substitutional F at the O site in low-density amorphous InGaZnO4 (ρ = 5.53 g/cm³) (O site originally coordinated by Ga (1.86 Å), Zn (1.96 Å) and In (2.11 Å)) was studied in HSE06 hybrid DFT (remark: a learned potential made the glass; not checked against measurements; one site in one model; includes a lasting rearrangement of the glass), where its (+/-) transition level below the conduction band equals -0.26 eV.